r²SCAN+rVV10 run on Sn4GeTe5 in I4 finished: average electron effective mass = 0.19 m0
r²SCAN+U run on Sr4Mn3O10 in Cmce, #64 finished: average electron effective mass = 13.00 m0
r2SCAN run on Rb2AmP4O12 in I-4, #82 finished: average electron effective mass = 0.50 m0
r²SCAN+rVV10 run on KBaAs in P6_3/mmc, #194 finished: average electron effective mass = 0.36 m0
r²SCAN+rVV10 run on K2AuH in Cmcm, #63 finished: average electron effective mass = 0.51 m0
r²SCAN+rVV10 run on KAgAl2Br8 in P-3, #147 finished: average electron effective mass = 0.36 m0
r2SCAN run on Rb6Cu2O5 in Cm, #8 finished: average electron effective mass = 12.00 m0
r2SCAN run on Sr2LaRuO6 in P2_1/c, #14 finished: average electron effective mass = 1.30 m0
r2SCAN run on SrBiVO5 in P-1, #2 finished: average electron effective mass = 3.40 m0
r²SCAN+rVV10 run on ordered Cs0.5Rb0.5GdTe2 in P-6m2, #187 finished: average electron effective mass = 0.60 m0
r²SCAN+rVV10 run on C6H8BrNO in P2_1/c, #14 finished: average electron effective mass = 2.50 m0
r²SCAN+rVV10 run on Na2ScPuSe4 in P2/m finished: average electron effective mass = 15.00 m0
r²SCAN+rVV10 run on C13H9NO2 in P2_1, #4 finished: average electron effective mass = 8.40 m0
r²SCAN+U+rVV10 run on FeAlO2Cl2 in Pmm2, #25 finished: average electron effective mass = 2.70 m0
r²SCAN+U run on Fr3TiF6 in Immm, #71 finished: average electron effective mass = 0.94 m0
r2SCAN run on ordered Ba0.5Sr0.5O in P4/mmm, #123 finished: average electron effective mass = 0.52 m0
r2SCAN run on monoclinic SmPO4 finished: average electron effective mass = 1.40 m0
r2SCAN run on Li2Ba2TeO6 in R-3m, #166 finished: average electron effective mass = 0.52 m0
r²SCAN+rVV10 run on BaSn2S3 in P2_1/m, #11 finished: average electron effective mass = 0.57 m0
r2SCAN run on Li2Pd(SO4)2 in P-1 finished: average electron effective mass = 20.00 m0
r²SCAN+rVV10 run on YSeBr in Pmmn, #59 finished: average electron effective mass = 1.00 m0
r2SCAN run on BaPa2O6 in P-3m1 finished: average electron effective mass = 11.00 m0
r²SCAN+rVV10 run on C14H22O8P2S2 in P-1, #2 finished: average electron effective mass = 13.00 m0
r2SCAN run on Cs2KLuF6 in Fm-3m, #225 finished: average electron effective mass = 0.48 m0